DFT results

| formula | case | experiment | method | electron affinity [eV] |
|---|---|---|---|---|
| (100)-oriented ferroelectric orthorhombic ZrO2 surface | 7.9-Å-thick slab | ZrO2 (phase not stated): electron affinity = 2.4 eV | PBEsol | 3.74 |